DFT results

ordered CaPd2Si0.5Ge0.5Sb [Amm2, No. 38] | r²SCAN | heat of formation -0.8 eV/atom
SrCa2AgN [P4/mmm, No. 123] | PET-OMAD-S (machine-learned potential) | heat of formation -0.5 eV/atom
Zr5TaC2N4 [P-6m2, No. 187] | DFT-LDA (remark: doubtful: it includes the strain energy of another functional's geometry) | heat of formation -1.6 eV/atom
ordered Sn0.8Ge0.2Te [I4, No. 79] | r²SCAN+rVV10 (remark: doubtful: it includes the strain energy of another functional's geometry) | heat of formation -0.2 eV/atom
MgGdPtGe2 [I-4m2] | HSE | heat of formation -0.9 eV/atom
ordered Mg0.25Hg0.75Se0.5Te0.5 [Cmm2, No. 35] | GGA-PBEsol | heat of formation -0.4 eV/atom
A15 Nb3Pt [Pm-3n] | LAK | heat of formation -0.5 eV/atom
B2Al2NP3 [C2] | RPA@r²SCAN | heat of formation -0.5 eV/atom